r2SCAN+rVV10 run on tetragonal AlFeGe (001) (P4/nmm, #129), film thickness 5.5 Å finished: workfunction = 4.1 eV
LDA run on RuAl2 (Fddd), (010) surface, 6.0 Å film finished: workfunction = 4.9 eV
MS-PBEl run on tetragonal CeSF (cerium fluorosulfide) (P4/nmm, #129), (100) surface, film thickness 13.6 Å finished: workfunction = 3.8 eV
r2SCAN+SOC run on tetragonal InCu₈ (110) (I4/mmm, #139), film thickness 11.0 Å finished: workfunction = 4.4 eV
PBEsol run on Ti3Pd4In2 (P-3m1), (0001) surface, 8.5 Å film finished: workfunction = 3.7 eV
HSE06 run on orthorhombic RhMoTi₃ (001) (Cmcm, #63), film thickness 6.6 Å finished: workfunction = 4.5 eV
PBEsol run on tetragonal Pd₂Sc₃ (110) (P4/mmm, #123), film thickness 9.2 Å finished: workfunction = 3.5 eV
HSE06 run on orthorhombic Ga₆Co₅Fe (001) (Immm, #71), film thickness 12.0 Å finished: workfunction = 4.7 eV
PBEsol run on RuRh2Pt (I-4m2), (100) surface, 7.6 Å film finished: workfunction = 5.3 eV
r2SCAN+rVV10 run on tetragonal Ni₅Fe (110) (P4/mmm, #123), film thickness 3.5 Å finished: workfunction = 4.9 eV
TM run on tetragonal AgTiZr (001) (P4/nmm, #129), film thickness 9.3 Å finished: workfunction = 4.3 eV
HSE06 run on Al₆Ni₃PtCo₂, film, in (100) orientation,, ~12 Å slab cut parallel to the {102} planes of the tetragonal parent structure (remark: doubtful) finished: workfunction = 4.7 eV